DFT results

At the LDA level, a sheet of SnCuO2 (in-plane uniaxial ε = +4.5%, ⊥ shortest lattice translation) (remark: doubtful) shows a density of states within about 0.2 eV of the Fermi level of 0.340 states/eV per atom.

According to PBEsol, AgNi2Sn (space group Pmm2, #25) (in the AgCu2Sn lattice) (remark: doubtful) has a density of states within about 0.2 eV of the Fermi level of 0.691 states/eV per atom.

According to PBE, Ba2ZrTaO6 (space group P4/mmm, #123) (under uniaxial strain of -1% in the [100] direction) has a density of states within about 0.2 eV of the Fermi level of 0.198 states/eV per atom, an energy relative to the unstrained cell of 1.357 meV/atom and a uniaxial stress, positive in tension of -2.889 GPa.

According to PBE, AlW (space group P3m1, #156) has a density of states within about 0.2 eV of the Fermi level of 0.657 states/eV per atom.

At the PBE+D3(BJ) level, HAsTe3 (space group R-3, #148) (at 1 GPa) shows a density of states within about 0.2 eV of the Fermi level of 0.451 states/eV per atom.

According to r²SCAN, PtNi3GeSi3 (space group Pm, #6) has a density of states within about 0.2 eV of the Fermi level of 0.277 states/eV per atom.

According to PBE, TaAlCo4 (space group F-43m, #216) has a density of states within about 0.2 eV of the Fermi level of 1.229 states/eV per atom.

According to AM05, NiAu (space group R-3m, #166) has a density of states within about 0.2 eV of the Fermi level of 1.236 states/eV per atom, a mean Fermi velocity of 2.907 10⁵ m/s, a spin polarisation near the Fermi level of -61.55 % and a largest spin moment on one atom of 0.358 μB.

At the PBEsol level, ordered W0.8Mo0.2N (space group P-6m2, #187) (+3% strain along the [0001] axis, no transverse cell relaxation) shows a density of states within about 0.2 eV of the Fermi level of 0.583 states/eV per atom, an energy relative to the unstrained cell of 19.21 meV/atom and a uniaxial stress, positive in tension of 19.81 GPa.

According to PBEsol, Mn5FeGe2 (space group Amm2) has a density of states within about 0.2 eV of the Fermi level of 0.821 states/eV per atom, a spin polarisation near the Fermi level of 23.03 % and a largest spin moment on one atom of 1.610 μB.

According to WC, BiRuO3 (space group R3c, #161) has a density of states within about 0.2 eV of the Fermi level of 0.706 states/eV per atom.

At the WC level, ZrPtSe4 (space group P-3m1, #164) shows a density of states within about 0.2 eV of the Fermi level of 0.182 states/eV per atom.